Calculated properties

Task: estimate the B2GP-PLYP-D3(BJ)//ωB97X-D3(BJ) result for the gas-phase dissociative electron attachment e⁻ + SiMeF → SiF + CH3⁻ (remark: not checked against measurements).
Answer: thermochemical threshold at 0 K 3.17 eV

Task: estimate the B2GP-PLYP-D3(BJ)//ωB97X-D3(BJ) result for the gas-phase electron-impact dissociative ionization e + Ru(CO)₃(N₂) → Ru(CO)₂(N₂)⁺ + CO + 2e (remark: not checked against measurements).
Answer: thermochemical threshold at 0 K 9.43 eV

Task: estimate the CCSD(T)//ωB97X-D3(BJ) result for the gas-phase electron-impact dissociative ionization e + PtOCl → PtCl⁺ + O + 2e (remark: not checked against measurements; some of this molecule's thresholds have a large triples correction; a ground state's spin is unsure).
Answer: thermochemical threshold at 0 K 13.63 eV

Q: What does r2SCAN-D4//ωB97X-D3(BJ) give for the electron-attachment-induced cleavage of vapor-phase LaCl₂(SH) into neutral LaCl(SH) and the atomic chlorine anion (remark: not checked against measurements)?
A: The thermochemical threshold at 0 K is 1.73 eV.

Q: What does B2GP-PLYP-D3(BJ)//ωB97X-D3(BJ) give for the gas-phase electron-impact dissociative ionization e + AlCl₂(NCO) → AlCl₂⁺ + NCO + 2e (remark: not checked against measurements)?
A: The thermochemical threshold at 0 K is 13.08 eV.

Q: What does ωB97M-V//ωB97X-D3(BJ) give for the gas-phase dissociative electron attachment e⁻ + SiMe2(nPr) → SiMe(nPr)⁻ + CH3 (remark: not checked against measurements)?
A: The thermochemical threshold at 0 K is 2.19 eV.

Task: estimate the PBE0-D3(BJ)//ωB97X-D3(BJ) result for the gas-phase dissociative electron attachment e⁻ + Mo(allyl)(CO)2 → Mo(allyl)(CO)⁻ + CO (remark: not checked against measurements; a ground state's spin is unsure).
Answer: thermochemical threshold at 0 K 1.00 eV

Task: estimate the PBE0-D3(BJ)//ωB97X-D3(BJ) result for Cl⁺ fragment ion production via e⁻ + ZrCl₂(NH₂) → ZrCl(NH₂) + Cl⁺ + 2e⁻ in the gas phase (remark: not checked against measurements; a ground state's spin is unsure).
Answer: thermochemical threshold at 0 K 18.34 eV